Calculated properties

According to ωB97M-V//r2SCAN+rVV10, the reaction O-Hf(MeCp)2(OMe)* + NH3 → O-Hf(MeCp)2(NH2)* + MeOH (co-reactant's ligand exchange; following O-H* + Hf(MeCp)2Me(OMe) → O-Hf(MeCp)2(OMe)* + CH4; the grafted Hf is bonded to one O of the surface) on α-cristobalite SiO₂(101) surface with a single-silanol density of 4.9 nm⁻² (1.63 nm² surface cell) (remark: r2SCAN+rVV10 missed its lab check on barriers; a higher saddle may lie on the way; a lower path may exist) has a transition-state energy relative to the adsorbed state of 1.44 eV, a TS energy vs. separated reactants of 1.01 eV and a backward barrier from an intermediate of 0.98 eV.
At the r2SCAN+rVV10 level, the reaction Si(nBu)(OH)3 → Si(nBu)(OH)2* + OH* (Si(nBu)(OH)3 = butyltrihydroxysilane) on bare TiN(100) slab (1.16 nm² supercell) (remark: this method missed its lab check on barriers) shows a ΔE‡ (from the adsorbed state) of 0.73 eV and an apparent activation energy relative to the separated reactants of -1.45 eV.
According to RPBE//r2SCAN+rVV10, the reaction H2(g) + Cl* → H* + HCl(g) (exchange with a surface group; the two bonds swap partners) at a surface Si atom on Si(001)-2x1:Cl containing one P atom in the subsurface position right below the reaction site (2.36 nm² surface cell) (remark: not checked against measurements) has a transition-state energy relative to the adsorbed state of 2.33 eV, a TS energy vs. separated reactants of 2.34 eV and an Ea,rev (from adsorbed products) of 1.83 eV.
At the RPBE//r2SCAN+rVV10 level, the reaction CH3* + H* → CH4(g) (recombinative desorption) at two bonded surface atoms (Ga-CH3 and As-H) on otherwise clean In0.5Ga0.5As(110) (1.46 nm² cell) (remark: r2SCAN+rVV10 missed its lab check on barriers; a higher saddle may lie on the way; one random arrangement of the alloy) shows a reaction barrier of 1.42 eV and an Ea,rev (from adsorbed products) of 2.04 eV.
At the HSE06-D3(BJ)//r2SCAN+rVV10 level, the etch step (*Si)2SiBr2 → the surface without it + SiBr2(g) (SiBr2 leaving; once the site has reacted with 1 HBr) on Br-terminated Si(111) with one Br per top-layer Si atom (1.15 nm² surface cell) (remark: r2SCAN+rVV10 missed its lab check on barriers; includes the strain of a crowded layer; other bonds change too) shows an activation energy Ea of 1.09 eV, a reverse activation barrier relative to the adsorbed products of 0.41 eV and an effective barrier including desorption, defined as the largest rise from any state to a later state of 1.33 eV.
At the r2SCAN+rVV10 level, the reaction N (adatom) + P (top layer) → N (top layer) + P (adatom) (an adatom's exchange into the top layer) on clean (110) face of GaP (1.25 nm² surface cell) (remark: not checked against measurements) shows an activation energy from an intermediate of 1.45 eV and a backward barrier from an intermediate of 1.05 eV.
According to RPBE//r2SCAN+rVV10, the reaction SiH4(g) → SiH3* + H* (dissociative adsorption; SiH3 goes to the C atom and H to the Si atom) at two bonded surface atoms (bare Si and bare C) on otherwise H-covered 4H-SiC(11-20) (1.07 nm² cell) (remark: r2SCAN+rVV10 missed its lab check on barriers) has a transition-state energy relative to the adsorbed state of 0.21 eV, a TS energy vs. separated reactants of 0.38 eV, an Ea,rev of 2.19 eV and a ΔE‡_overall, largest rise from any state to a subsequent one of 0.38 eV.
At the RPBE//r2SCAN+rVV10 level, the reaction O-H* + O-MoO2Cl* → (O)2MoO2* + HCl (later ligand exchange; following O-H* + MoO2Cl2 → O-MoO2Cl* + HCl; the grafted Mo is bonded to one O and one OH of the surface) on amorphous InGaZnO₄ with 6.9 OH groups per square nanometer (1.16 nm² surface cell) (remark: r2SCAN+rVV10 missed its lab check on barriers; one patch of a glass that a learned potential made) shows a reaction barrier of 0.34 eV, an Ea,rev (from adsorbed products) of 0.11 eV and an energetic span of the reaction path, desorption included (largest rise from any state to a later one) of 0.34 eV.
At the r2SCAN+rVV10 level, the reaction B-O + H2O → B-OH + H-O of one molecule with one B-O bond in Si₃₀B₈O₇₂ glass (a borosilicate with cation ratio B:Si = 4:15) (for cleavage of one typical 1.37 Å bond between the B under attack (bound to 3 O) and the departing O (bound to 1 B and 1 Si, bond angle 130°)) (remark: barely checked against measurements; the glass is a bond-switching model; other bonds change too; probably about 0.2 eV too low, to judge by coupled cluster on molecules) shows an E_act with respect to the molecule's most favorable state next to the bond of 1.35 eV.
According to r2SCAN+rVV10, the reaction GaMe3 → C3H8Ga* + H* (by C-H scission; GaMe3 = trimethylgallium) on pristine Mo(110) (1.12 nm² supercell) (remark: this method missed its lab check on barriers; a lower, reacted state exists) has a ΔE‡ (from the adsorbed state) of 0.49 eV.
At the r2SCAN+rVV10 level, the ligand transfer F* + AlCl(CH3)2 → CH3* + AlFCl(CH3), which hands CH3 to a top Zr atom (originally bonded to 6 F) on (100) face of β-ZrF₄ (1.54 nm² surface cell) (remark: this method missed its lab check on barriers; a higher saddle may lie on the way; the barrier may be largely the molecule's release from another site) shows a ΔE‡ relative to the adsorbed state of 0.90 eV, an ETS relative to the separated reactants of -0.92 eV, a reverse activation barrier relative to the adsorbed products of 0.62 eV and an effective barrier including desorption, defined as the largest rise from any state to a later state of 2.22 eV.
At the RPBE//r2SCAN+rVV10 level, the reaction Al(CH3)3(g) → Al(CH3)2* + CH3* (dissociative adsorption; Al(CH3)2 goes to the As atom and CH3 to the In atom) at two bonded surface atoms (bare In and bare As) on clean (110) face of InAs (1.57 nm² surface cell) (remark: r2SCAN+rVV10 missed its lab check on barriers) shows a transition-state energy relative to the adsorbed state of 0.36 eV, a TS energy vs. separated reactants of 0.29 eV and an Ea,rev of 0.12 eV.
At the optB88-vdW//r2SCAN+rVV10 level, the reaction AcOH → C2H3O2* + H* (by C-H scission; AcOH = acetic acid) on pristine Cu(111) (0.88 nm² supercell) (remark: r2SCAN+rVV10 missed its lab check on barriers) shows a ΔE‡ (from the adsorbed state) of 1.45 eV and an apparent activation energy relative to the separated reactants of 0.92 eV.
According to r2SCAN+rVV10, the reaction C3H7O* + H2 → iPrOH + H* at a full inhibitor layer of isopropanol (bound by iPrOH + OH* → C3H7O* + H2O; 3.6 per nm²) on amorphous Al₂O₃ surface bearing 7.2 OH groups per nm² (1.11 nm² supercell) (remark: this method missed its lab check on layers' densities and losses; one patch of a glass that a learned potential made; the slab has a lower form) has a ΔE‡ (from the adsorbed state) of 1.63 eV, an apparent activation energy relative to the separated reactants of 1.51 eV, a ΔE, separated reactants → adsorbed products of 1.44 eV, an overall reaction energy, separated reactants to separated products of 2.40 eV and an energy cost of desorbing the volatile by-product of 0.96 eV.
According to optB88-vdW//r2SCAN+rVV10, the reaction N-H* + RuCpEt(CO)2 → N-Ru(C5H5)(CO)2* + C2H6 (RuCpEt(CO)2 = dicarbonyl(cyclopentadienyl)(ethyl)ruthenium) on AlN(0001) with 3/4 ML NH₂ and 1/4 ML NH₃ on the top-layer Al atoms (1.00 nm² supercell) (remark: r2SCAN+rVV10 missed its lab check on barriers; a lower path may exist; the polar slab has an unscreened field) has a ΔE‡ (from the adsorbed state) of 2.82 eV and an apparent activation energy relative to the separated reactants of 2.08 eV.
According to PBE0-D3(BJ) on r2SCAN+rVV10 geometries, the reaction P-O + HF → P-F + H-O of one molecule with one P-O bond in PSG with a 1:8 P:Si atomic ratio (modeled as Si₃₂P₄O₇₄) (reaction at the bond whose TS lies lowest of those examined) (remark: barely checked against measurements; the glass is a bond-switching model; probably about 0.2 eV too low, to judge by coupled cluster on molecules; a higher saddle may lie on the way; the molecule is no longer intact at the start; the H passes by way of another atom) has an E_act with respect to the molecule's most favorable state next to the bond of 0.77 eV.
According to ωB97M-V//r2SCAN+rVV10, the reaction MoOF4 → MoOF3* + F* on amorphous TiO2 with 4.1 OH per nm² (1.46 nm² cell) (remark: r2SCAN+rVV10 missed its lab check on barriers; a lower path may exist; one patch of a glass that a learned potential made) has a ΔE‡ (from the adsorbed state) of 0.73 eV and an apparent activation energy relative to the separated reactants of -0.71 eV.
According to HSE06-D3(BJ)//r2SCAN+rVV10, the reaction O-H* + O-GaMe2* → (O)2GaMe* + CH4 (later ligand exchange; following O-H* + GaMe3 → O-GaMe2* + CH4; the grafted Ga is bonded to one O and one OH of the surface) on hydroxylated bixbyite In2O3(111), with 3.4 bridging OH per nm² (1.78 nm² cell) (remark: r2SCAN+rVV10 missed its lab check on barriers; a lower path may exist; may be largely strain) has a reaction barrier of 1.62 eV and an Ea,rev (from adsorbed products) of 0.64 eV.
At the optB88-vdW//r2SCAN+rVV10 level, the reaction OH* + BuSH → SBu* + H2O (BuSH = butanethiol) on model Ru native oxide: disordered RuO₂ overlayer on Ru(0001), 3.8 OH per nm² (1.57 nm² supercell) (remark: r2SCAN+rVV10 missed its lab check on barriers; its electronic state is in doubt; one patch of a glass that a learned potential made) shows a ΔE‡ (from the adsorbed state) of 0.92 eV and an apparent activation energy relative to the separated reactants of -0.73 eV.
At the rev-vdW-DF2//r2SCAN+rVV10 level, the reaction [C2H3O2]* + Hf(NMe2)4 → NMe2* + [C2H3O2]Hf(NMe2)3* (Hf(NMe2)4 = tetrakis(dimethylamido)hafnium) at a full inhibitor layer of acetic acid (bound by AcOH + OH* → C2H3O2* + H2O; 4.1 per nm²), less one molecule per cell, on amorphous MoO3 with 4.1 OH per nm² (a model of molybdenum's native oxide) (1.46 nm² cell) (remark: not checked against measurements; from a constrained structure, not a true saddle; its electronic state is in doubt; one patch of a glass that a learned potential made; the reference layer relaxed to a lower form) shows a ΔE‡ (from the adsorbed state) of 0.20 eV.
According to r2SCAN+rVV10, the reaction O-H* + Ru(tmm)(CO)3 → O-Ru(CO)3(tmm·H)* (Ru(tmm)(CO)3 = tricarbonyl(trimethylenemethane)ruthenium) on amorphous Si2N2O with 1.7 NH2, 3.4 OH and 3.4 NH per nm² (1.18 nm² cell) (remark: this method missed its lab check on barriers; its edge-sharing tetrahedra may be unusually reactive; one patch of a glass that a learned potential made; the slab has a lower form) has a ΔE‡ (from the adsorbed state) of 1.03 eV and an apparent activation energy relative to the separated reactants of 0.30 eV.
At the ωB97M-V//r2SCAN+rVV10 level, the reaction Ru(dmbd)(CO)3 → Ru(dmbd)(CO)2* + CO (Ru(dmbd)(CO)3 = tricarbonyl(2,3-dimethylbutadiene)ruthenium) on β-Si₃N₄(0001) slab carrying 6.0 OH and 6.0 NH surface groups per nm² (1.50 nm² supercell) (remark: r2SCAN+rVV10 missed its lab check on barriers; the slab has a lower form) shows a ΔE‡ (from the adsorbed state) of 1.46 eV and an apparent activation energy relative to the separated reactants of 0.75 eV.
According to rev-vdW-DF2//r2SCAN+rVV10, the reaction C6H6N* + H2O → aniline + OH* at a full inhibitor layer of aniline (bound by aniline + OH* → C6H6N* + H2O; 2.3 per nm²) on hydroxylated m-ZrO₂(1̄11) with 4.5 bridging OH/nm² (1.33 nm² supercell) (remark: r2SCAN+rVV10 missed its lab check on layers' densities and losses) has a ΔE‡ (from the adsorbed state) of 0.33 eV, an apparent activation energy relative to the separated reactants of -0.50 eV, a ΔE, separated reactants → adsorbed products of -1.05 eV, an overall reaction energy, separated reactants to separated products of 0.03 eV and an energy cost of desorbing the volatile by-product of 1.08 eV.
According to RPBE//r2SCAN+rVV10, the etch step *AlH2 + *H → AlH3(g) (the Al is an adatom, and takes H from the terrace) on (111) surface of aluminum carrying 3.6 H per nm² on the terrace (1.10 nm² surface cell) (remark: not checked against measurements; a higher saddle may lie on the way; the saddle may be that of another motion) has an activation energy Ea of -0.03 eV, a reverse activation barrier relative to the adsorbed products of 0.45 eV and an effective barrier including desorption, defined as the largest rise from any state to a later state of 0.67 eV.
At the optB88-vdW//r2SCAN+rVV10 level, the reaction Ge-H* + SiH3Cl → Ge-Cl* + SiH4 on Ge(100)-(2×1), with one H on each dimer atom (1.28 nm² cell) (remark: r2SCAN+rVV10 missed its lab check on barriers; a lower path may exist) shows a ΔE‡ (from the adsorbed state) of 1.38 eV and an apparent activation energy relative to the separated reactants of 1.05 eV.
According to rev-vdW-DF2//r2SCAN+rVV10, the reaction Si3H8(g) + H* → SiH3* + Si2H6(g) (exchange with a surface group; the molecule's Si atom gives one of its own H atoms to the leaving group, and takes the surface's) at a surface Si atom on Si(001)-2x1:H containing one Ge atom in the subsurface position right below the reaction site (2.36 nm² surface cell) (remark: not checked against measurements; a higher saddle may lie on the way; a lower path may exist) has a transition-state energy relative to the adsorbed state of 1.75 eV, a TS energy vs. separated reactants of 1.30 eV, an Ea,rev (from adsorbed products) of 1.87 eV and an energetic span of the reaction path, desorption included (largest rise from any state to a later one) of 1.75 eV.
At the RPBE//r2SCAN+rVV10 level, the ligand transfer F* + AlCl(CH3)2 → CH3* + AlFCl(CH3), which hands CH3 to the added Al atom (originally bonded to 5 F; already with 2 CH3 in place of as many F) on AlF₃/α-AlF₃(011̄2) with one AlF₃ unit added (1.92 nm² surface cell) (remark: r2SCAN+rVV10 missed its lab check on barriers; a higher saddle may lie on the way) shows a ΔE‡ relative to the adsorbed state of 1.95 eV and an ETS relative to the separated reactants of 1.03 eV.
At the optB88-vdW//r2SCAN+rVV10 level, the reaction Hhfac → C5HF6O2* + H* (by C-H scission; Hhfac = hexafluoroacetylacetone (enol)) on pristine Ru(0001) (1.01 nm² supercell) (remark: r2SCAN+rVV10 missed its lab check on barriers) shows a ΔE‡ (from the adsorbed state) of 0.76 eV and an apparent activation energy relative to the separated reactants of -1.46 eV.
According to HSE06-D3(BJ)//r2SCAN+rVV10, the reaction Cl* + H* → HCl(g) (recombinative desorption) at neighbouring atoms of two dimers in one row (Ge-Cl and Sn-H) on Ge(001)-(2×1), bare except at the reaction site (2.56 nm² surface cell) (remark: r2SCAN+rVV10 missed its lab check on barriers) has a reaction barrier of 1.17 eV, an Ea,rev (from adsorbed products) of 0.22 eV and an energetic span of the reaction path, desorption included (largest rise from any state to a later one) of 1.32 eV.
According to rev-vdW-DF2//r2SCAN+rVV10, the ligand transfer F* + AlH(CH3)2 → H* + AlF(CH3)2, which hands H to a top Hf atom (originally bonded to 5 F and 1 O) on a-HfO₂ with 6.7 F/nm² (1.19 nm² surface cell) (remark: r2SCAN+rVV10 missed its lab check on barriers; a higher saddle may lie on the way; a lower path may exist; one patch of a glass that a learned potential made; the barrier may be largely the molecule's release from another site; the surface is metastable, as it has a lower form) has a ΔE‡ relative to the adsorbed state of 1.29 eV, an ETS relative to the separated reactants of -0.43 eV, a reverse activation barrier relative to the adsorbed products of 0.72 eV and an effective barrier including desorption, defined as the largest rise from any state to a later state of 1.96 eV.
According to RPBE//r2SCAN+rVV10, the reaction Ga (adatom) + Si (top layer) → Ga (top layer) + Si (adatom) (an adatom's exchange into the top layer) on bare silicon (001) wafer surface, 2×1 reconstructed (2.36 nm² surface cell) (remark: not checked against measurements; a bare dimer is flat rather than buckled in some state) has a reaction barrier of 1.53 eV and an Ea,rev of 0.83 eV.